Simulation summary

formula, system, method, remark, spin-up minus spin-down s-electron count in the atomic PAW sphere [electrons], p-orbital spin population in the atom's PAW sphere [electrons], d-orbital spin population in the atom's PAW sphere [electrons]
low-density amorphous structure of InGaZnO4 at 5.53 grams per cubic centimetre, "In atom (neighbours O at 2.03, 2.09, 2.17, 2.18 and 2.21 Å; nearest metal In at 3.12 Å; 2.29 Å from the defect) at an O vacancy (charge +1; the missing O was bonded to 3 In; nearest metals In at 2.1 Å, In at 2.3 Å, In at 2.4 Å, Ga at 3.6 Å and Zn at 3.7 Å)", HSE06 on r²SCAN geometries, a learned potential made the glass; this form is never the stable one in HSE06, 0.005, 0.001, 0.001